Pb5(PO4)3Cl (P63/m) by RPBE => E_form -1.73 eV per atom
epsilon-Cu3Sn (Cmcm) by DFT (r2SCAN) => E_form 0.03 eV per atom; vs expt.: Cu3Sn (ε): formation enthalpy -30 kJ/mol